Calculated properties

| crystal | symmetry | method | imaginary part of the interband dielectric function at 3 eV | imaginary part of the interband dielectric function at 5 eV |
|---|---|---|---|---|
| Ta<sub>3</sub>Nb<sub>8</sub> | C2/m, no. 12 | r²SCAN | 19 | 25 |
| YGe<sub>3</sub> | Cmcm, no. 63 | r²SCAN | 14 | 9.1 |